First-principles data

Calculations on the gas-phase dissociative ionization e⁻ + ScCp2 → ScCp + Cp⁺ + 2 e⁻ with r2SCAN-D4//ωB97X-D3(BJ) (remark: not checked against measurements) yield a thermochemical threshold energy at 0 K of 12.54 eV.
With ωB97M-V//ωB97X-D3(BJ), we obtain for the gas-phase dissociative electron attachment e⁻ + BMe(AsH3) → B(AsH3) + CH3⁻ (remark: not checked against measurements; a ground state's spin is unsure) a thermochemical threshold energy at 0 K of 3.83 eV.
With ωB97M-V//ωB97X-D3(BJ), we obtain for the gas-phase dissociative ionization e⁻ + MoCl(NMe2) → MoCl + NMe2⁺ + 2 e⁻ (remark: not checked against measurements; unsure, as CCSD(T) disagrees; a ground state's spin is unsure; the ion is taken intact, though it has a lower isomer) a thermochemical threshold energy at 0 K of 11.74 eV.
With B2GP-PLYP-D3(BJ)//ωB97X-D3(BJ), we obtain for the gas-phase dissociative electron attachment e⁻ + MoCpH(CO) → MoCp(CO)⁻ + H (remark: not checked against measurements; a ground state's spin is unsure) a thermochemical threshold energy at 0 K of 2.05 eV.
Calculations on the gas-phase ion-pair formation e⁻ + RuEt(CO)2 → RuEt(CO)⁻ + CO⁺ + e⁻ with ωB97M-V//ωB97X-D3(BJ) (remark: not checked against measurements; unsure, as CCSD(T) disagrees; a ground state's spin is unsure) yield a thermochemical threshold energy at 0 K of 15.26 eV.
Calculations on the gas-phase dissociative electron attachment e⁻ + BCl(OiPr) → B(OiPr) + Cl⁻ with CCSD(T)//ωB97X-D3(BJ) (remark: not checked against measurements) yield a thermochemical threshold energy at 0 K of -0.48 eV.
Calculations on the gas-phase electron-impact dissociative ionization MnBr(CO)3 + e⁻ → Br⁺ + Mn(CO)3 + 2e⁻ with r2SCAN-D4//ωB97X-D3(BJ) (remark: not checked against measurements) yield a thermochemical threshold energy at 0 K of 15.61 eV.
Calculations on the gas-phase dissociative ionization e⁻ + MgH(NHMe) → Mg(NHMe) + H⁺ + 2 e⁻ with ωB97M-V//ωB97X-D3(BJ) (remark: not checked against measurements) yield a thermochemical threshold energy at 0 K of 16.54 eV.
Calculations on the process e⁻ + C4H2 → CHCC⁻ + CH (DEA, gas phase) (parent molecule: butadiyne) with ωB97M-V//ωB97X-D3(BJ) (remark: not checked against measurements; a ground state's spin is unsure) yield a thermochemical threshold energy at 0 K of 6.78 eV.
With ωB97M-V//ωB97X-D3(BJ), we obtain for electron-impact cracking of BCl2(NSi2H6) gas to BCl2⁺ + NSi2H6 + 2e⁻ (remark: not checked against measurements) a thermochemical threshold energy at 0 K of 13.11 eV.
Calculations on the gas-phase dissociative electron attachment e⁻ + Si(OMe)3(OPh) → Si(OMe)2(OPh)⁻ + OCH3 with r2SCAN-D4//ωB97X-D3(BJ) (remark: not checked against measurements) yield a thermochemical threshold energy at 0 K of 3.29 eV.
Calculations on the gas-phase electron-impact dissociative ionization RhI4 + e⁻ → I⁺ + RhI3 + 2e⁻ with r2SCAN-D4//ωB97X-D3(BJ) (remark: not checked against measurements; includes a large, rough spin-orbit shift; a ground state's spin is unsure) yield a thermochemical threshold energy at 0 K of 12.18 eV.
Calculations on electron-impact dissociative attachment of CI4 gas forming CI3 and I⁻ with B2GP-PLYP-D3(BJ)//ωB97X-D3(BJ) (remark: not checked against measurements) yield a thermochemical threshold energy at 0 K of -1.25 eV.
Calculations on electron-impact cracking of TaCl2(OH) gas to TaCl2⁺ + OH + 2e⁻ with CCSD(T)//ωB97X-D3(BJ) (remark: not checked against measurements; a ground state's spin is unsure) yield a thermochemical threshold energy at 0 K of 13.26 eV.
Calculations on the gas-phase dissociative ionization e⁻ + nPrOH → CH2CH2OH⁺ (rearranged) + CH3 + 2 e⁻ (parent molecule: 1-propanol) with CCSD(T)//ωB97X-D3(BJ) yield a thermochemical threshold energy at 0 K of 10.20 eV.
Calculations on the gas-phase ion-pair formation e⁻ + Ru(CO)3(PMe3) → Ru(CO)2(PMe3)⁻ + CO⁺ + e⁻ with PBE0-D3(BJ)//ωB97X-D3(BJ) (remark: not checked against measurements) yield a thermochemical threshold energy at 0 K of 14.95 eV.